Q: What does PBEsol give for HfPtSi (P2$_1$/m, no. 11)?
A: The density of states within about 0.4 eV of the Fermi energy is 0.279 states/eV per atom.

Task: estimate the r2SCAN result for filled skutterudite SrPt$_4$Ge$_{12}$.
Answer: density of states within about 0.4 eV of the Fermi energy 0.470 states/eV per atom

Q: What does HSE06 give for Y substituting for Ca in Ca2Cu3O5 (Cmmm) (1 in 8)?
A: The density of states within about 0.4 eV of the Fermi energy is 0.184 states/eV per atom.

Q: What does vdW-DF-cx give for a gold substitutional on silver in Ca$_2$AgIn (Fm-3m, no. 225) (sublattice concentration 1/8)?
A: The density of states within about 0.4 eV of the Fermi energy is 0.633 states/eV per atom.

Q: What does PBEsol give for a neutral Mo vacancy in HfMoSi (Pnma) (24-atom cell)?
A: The density of states within about 0.4 eV of the Fermi energy is 0.422 states/eV per atom.

Q: What does HSE06 give for a gold substitutional on copper (site 2 of 3) in TiCu$_3$Zn$_4$ (P4/mmm, no. 123) (sublattice concentration 1/12)?
A: The density of states within about 0.4 eV of the Fermi energy is 0.383 states/eV per atom.

Q: What does rev-vdW-DF2 give for NbMo$_3$S$_3$Se$_5$ (Cm, no. 8)?
A: The density of states within about 0.4 eV of the Fermi energy is 0.336 states/eV per atom.

Task: estimate the HSE06 result for ScHfMn$_4$ (F-43m, no. 216).
Answer: density of states within about 0.4 eV of the Fermi energy 0.779 states/eV per atom, DOS spin polarization near E$_F$ -53.52 % and maximum local spin moment 3.285 μ_B

Q: What does r²SCAN+SOC give for a neutral Nb-on-Mo antisite in NbMoPt2Al4 (Pmm2) (32-atom cell) (remark: doubtful: a reported test of magnetic order or of stability may not show what is said of it)?
A: The density of states within about 0.4 eV of the Fermi energy is 0.530 states/eV per atom.

Q: What does HSE06 give for a sulfur substitutional on chlorine in Sr$_2$CuO$_2$Cl$_2$ (I4/mmm, no. 139) (sublattice concentration 1/10)?
A: The density of states within about 0.4 eV of the Fermi energy is 0.106 states/eV per atom.

Task: estimate the HSE12s result for Y7ScSi8 (C2/m) (close pair).
Answer: density of states within about 0.4 eV of the Fermi energy 0.431 states/eV per atom

Q: What does HSE06 give for a zirconium substitutional on hafnium in HfTa$_5$N$_6$ (P-3m1, no. 164) (sublattice concentration 1/4)?
A: The density of states within about 0.4 eV of the Fermi energy is 0.225 states/eV per atom.

Q: What does r2SCAN give for TaNbW$_2$Mo$_4$ (P2/m, no. 10)?
A: The density of states within about 0.4 eV of the Fermi energy is 0.443 states/eV per atom, the Hill shear modulus is 117.1 GPa, the E$_{VRH}$ is 305.9 GPa, the Poisson's ratio from the Hill-averaged bulk and shear moduli is 0.306, the polycrystalline longitudinal sound velocity is 5.650 km s⁻¹ and the transverse sound velocity v$_t$ of the polycrystalline aggregate is 2.986 km s⁻¹.

Task: estimate the PBEsol result for IrB (Pnma, no. 62).
Answer: density of states within about 0.4 eV of the Fermi energy 0.131 states/eV per atom

Task: estimate the N12 result for Zn substituting for Al (next to 3 Ga, 2 Ge and 5 W) in W3GaAl3Ge2 (C2) (1 in 9).
Answer: density of states within about 0.4 eV of the Fermi energy 0.322 states/eV per atom

Q: What does r²SCAN+SOC give for a magnesium substitutional on titanium in ZrTi$_6$Sb$_6$ (P6/mmm, no. 191) (sublattice concentration 1/12)?
A: The density of states within about 0.4 eV of the Fermi energy is 0.516 states/eV per atom.

Q: What does HSE06 give for Mo substituting for Cu (site 1 of 2) in Cu3SbSe4 (I-42m) (16.7% Mo)?
A: The density of states within about 0.4 eV of the Fermi energy is 0.140 states/eV per atom, the DOS spin polarization near E$_F$ is 40.26 %, the net spin magnetic moment per cell is 1.018 μ_B and the maximum local spin moment is 0.988 μ_B.

Task: estimate the HSE06 result for Au substituting for Zn in CaPtZnAl2 (I4mm) (1 in 9).
Answer: density of states within about 0.4 eV of the Fermi energy 0.421 states/eV per atom

Task: estimate the HSE06 result for the neutral lanthanum self-interstitial in La$_2$PdSi$_3$ (P6/mmm, no. 191) (24-atom host supercell).
Answer: density of states within about 0.4 eV of the Fermi energy 0.323 states/eV per atom

Q: What does r²SCAN+rVV10 give for Ge substituting for Al (site 2 of 3) in SrGa2Al6 (P4/mmm) (1 in 24)?
A: The density of states within about 0.4 eV of the Fermi energy is 0.402 states/eV per atom.

Task: estimate the OFR2 result for Y$_8$GeAs$_4$S$_3$ (R-3m, no. 166).
Answer: density of states within about 0.4 eV of the Fermi energy 0.237 states/eV per atom

Q: What does OFR2 give for a tin substitutional on indium (site 1 of 4) in Mg$_2$In$_9$Ga (P4/mmm, no. 123) (5.56% Sn substitution)?
A: The density of states within about 0.4 eV of the Fermi energy is 0.431 states/eV per atom.

Task: estimate the r2SCAN result for a rhodium substitutional on titanium in Ti$_3$Ni$_4$ (R-3, no. 148) (sublattice concentration 1/12).
Answer: density of states within about 0.4 eV of the Fermi energy 0.767 states/eV per atom

Task: estimate the r²SCAN-L result for SrCuGe (P4/nmm, no. 129).
Answer: density of states within about 0.4 eV of the Fermi energy 0.514 states/eV per atom